Computed values

1. non-crystalline HfO2 with 6.7 OH nm⁻², on which O-H* + WF6 → O-WF5* + HF has taken place, reaction WF5* + H2 → WHF4* + HF, 1.19 nm² supercell, gas pressure 10 Pa: transition-state theory on r2SCAN+rVV10 (remark: not checked against measurements; one patch of a glass that a learned potential made; the precursor's own reaction is doubtful) base-10 logarithm of the product desorption rate constant in s⁻¹ at 250 °C 11.6, log10 of the reaction probability at 250 °C -18.0
2. non-crystalline SiO2 with 4.1 surface OH groups per square nanometer, reaction O-H* + Ru(EtCp)2 → O-Ru(EtCp)* + EtCpH (Ru(EtCp)2 = bis(ethylcyclopentadienyl)ruthenium) at a full inhibitor layer of (dimethylamino)trimethylsilane (bound by SiMe3(NMe2) + H* → SiC3H9* + C2H7N; 2.8 per nm²), less one molecule per cell,, 1.45 nm² supercell, gas pressure 10 Pa: transition-state theory on ωB97M-V//r2SCAN+rVV10 (remark: not checked against measurements; one patch of a glass that a learned potential made; the slab has a lower form; with estimated vibrations) base-10 logarithm of the product desorption rate constant in s⁻¹ at 250 °C 9.0